Q: What does HSE give for S(N) (site 3 of 7) in trigonal V2W6CN7 (P3m1) (14.3% S)?
A: The DOS within ~0.4 eV of EF is 0.335 states/eV per atom.

Task: estimate the GGA-PBEsol result for rhombohedral Ca3Au4Sn (R-3m).
Answer: DOS within ~0.4 eV of EF 0.397 states/eV per atom